With WC, we obtain for Si substituting for As (site 2 of 3) in Al4PAs3 (space group P3m1) (1 in 12) (remark: doubtful: it includes the strain energy of another functional's geometry) a substitution energy of 1.97 eV. With HSE06+D3(BJ), we obtain for Ta substituting for Nb (site 1 of 2) in NbWS4 (space group Cm) (1 in 6) an average DOS within approximately ±0.4 eV of the Fermi level of 0.288 states/eV per atom. With PBEsol, we obtain for Zr₄RhGe (space group I422, tetragonal) an elastic modulus C33 of 161.9 GPa, an elastic modulus C44 of 46.74 GPa, a ν (Hill average) of 0.377, a vL (polycrystal) of 4.847 km s⁻¹, an isotropic aggregate VS of 2.152 km s⁻¹ and a θD^el of 269.9 K. Calculations on the (010) surface of BeHg5Te6 (space group Cm) (13.5 Å film) with PBEsol yield a valence band maximum below the vacuum level of 4.89 eV. With r²SCAN, we obtain for V(Sr)⁰ in Rb₂SrCaAs₂ (space group P4̄m2, tetragonal) (24-atom cell) an average outward breathing displacement of the defect's nearest neighbours of 0.053 angstrom and a max. displacement of host atoms of 0.244 angstrom. With PBEsol, we obtain for a neutral vanadium-on-palladium antisite defect in V₂Pd (space group Fd3̄m, cubic) (24-atom cell) an average DOS within approximately ±0.4 eV of the Fermi level of 0.925 states/eV per atom. Calculations on the (101̄0) surface plane of Mg₃Y₃PtSi₂ (space group P6̄2m, hexagonal) (6.2 Å film) with HISS+SOC yield a WF of 2.98 eV. With r²SCAN, we obtain for the (110) surface plane of V₂MoMn (space group Fm3̄m, cubic) (8.3 Å film) a γ_surf of 3.06 J/m².